| compound | theory | remark | Mn_Ru–V_Ru pair migration barrier along [1-210] [eV] | Mn_Ru–V_Ru pair migration barrier along [10-1-2] [eV] | energy barrier for Mn interstitial or interstitialcy migration along [1-210] [eV] | energy barrier for Mn interstitial or interstitialcy migration along [10-1-2] [eV] |
|---|---|---|---|---|---|---|
| Mn diffusion along the (10-11)[1-210] symmetric tilt grain boundary in hcp Ru | RPBE | the same calculation in r2SCAN missed its lab check | 1.86 | 2.36 | 0.84 | 2.09 |